Calculated properties

r²SCAN ΔSCF on r²SCAN+rVV10 geometries run on bare W(110), F atom (bonded to 2 W of the surface; one of 2 alike) of reacted XeF2 (split into Xe (on W) and 2 × F (on W)), coverage 0.88 per nm² (remark: its lab check passed, but had no case like this; other products may be lower) finished: F 1s BE (vs. EF, one-point calibration to experiment) = 684.38 eV
r²SCAN+rVV10//rev-vdW-DF2 run on CH₃C adsorbed on the Ni/Si termination of NiSi(111) (remark: the same calculation in rev-vdW-DF2 missed its lab check) finished: formation energy w.r.t. CH₄(g) + H₂(g) = 1.65 eV
r²SCAN+rVV10 run on bare C54-TiSi2(001), surface Ti atom (bonded to 8 Si, and to N of the adsorbate; level with the adsorbate-free surface's top heavy atom; one of 2 alike) beside intact adsorbed benzotriazole, coverage 0.64 per nm² (remark: the thin slab distorts; the surface is metastable, as it has a lower form) finished: smallest bond length d(Ti–Si) = 2.58 angstrom, largest bond length d(Ti–Si) = 2.89 angstrom, Ti–N bond length to the adsorbate = 2.28 angstrom
scalar-relativistic r²SCAN run on He–Hg pair (neutral atoms, isolated), lowest electronic state found, relative to the separate atoms (remark: not checked against measurements) finished: interaction energy at a separation of 0.35 Å = 736.1 eV, interaction energy at a separation of 0.4 Å = 521.0 eV, interaction energy at a separation of 0.45 Å = 376.1 eV, interaction energy at a separation of 0.5 Å = 276.6 eV, interaction energy at a separation of 0.6 Å = 157.6 eV, interaction energy at a separation of 0.7 Å = 95.24 eV